Simulation summary

| Crystal | Symmetry | System | Theory | Remark | Result |
|---|---|---|---|---|---|
| HfC | No. 225 | iron at an interstitial site | DFT-r2SCAN | not checked against measurements | solution energy (against bulk Fe) 6.23 eV |
| Pd₂Si | No. 189 | substitutional potassium impurity at the palladium site, most favorable crystallographically distinct site | PBEsol on r²SCAN geometries | not checked against measurements | solution energy (against bulk K and bulk Pd) 2.97 eV |